Calculated properties

According to PBEsol, cubic Cs2F6Pb (space group #225) (on the lattice of Cs2SnF6) (remark: without LO-TO splitting) has a highest zone-center phonon of 491 cm⁻¹.
At the r²SCAN level, cubic C2N4Si (space group #224) shows a volume of 20.9 Å³ per atom.
At the r2SCAN+SOC level, Ti3Zr3VBi2 (space group P-62m) shows a volume of 20.8 Å³ per atom.
At the mBEEF level, CsTaCl6 (space group C2/m) shows a formation energy of -1.77 eV per atom. Experiment gives CsTaCl6 (phase not stated) a formation enthalpy of -1410 kJ/mol (single crystal, 298 K).